DFT results

MoHF5 adsorbate on Mo(110)
functional: r2SCAN+rVV10//rev-vdW-DF2
remark: the same calculation in rev-vdW-DF2 missed its lab check; some starts fell apart, so it may be short-lived
formation energy (against Mo(s), HF(g) and H2(g)): -5.33 eV